Calculations on monoclinic AlTi4Sb [C2/m] with DFT-r2SCAN yield an elastic modulus c46 of 2.7 GPa.

With r2SCAN+rVV10, we obtain for K3AlP2 [P-1] an elastic modulus c44 of 12.3 GPa, an elastic modulus c55 of 13.4 GPa, an elastic modulus c66 of 10.1 GPa, an elastic modulus c14 of 2.2 GPa, an elastic modulus c15 of 0.3 GPa and an elastic modulus c16 of 4.7 GPa.

Calculations on orthorhombic Cd2Eu [Imma] with DFT-r2SCAN yield an elastic modulus c11 of 87.7 GPa, an elastic modulus c12 of 18.0 GPa, an elastic modulus c13 of 31.2 GPa, an elastic modulus c22 of 52.7 GPa, an elastic modulus c23 of 33.2 GPa and an elastic modulus c33 of 63.3 GPa.

Calculations on monoclinic WYSr2O6 [C2/m] with r2SCAN+U yield an elastic modulus c46 of -12.0 GPa.